DFT results

Calculations on the MgLaNi2Si2(11-20) surface in P-3m1, trigonal (4.1 Å thin film) with PBEsol yield an electron work function of 3.73 eV.
Calculations on the HfNbCSn(11-20) surface in P-3m1, trigonal (8.2 Å thin film) with r2SCAN yield an electron work function of 3.80 eV.
With HSE12, we obtain for the ZrMnP(010) surface in Pnma, orthorhombic (7.2 Å thin film) (remark: doubtful) an electron work function of 3.83 eV.
Calculations on the RuCo6(10-11) surface in R-3, rhombohedral (8.3 Å thin film) with PBEsol yield an electron work function of 4.50 eV.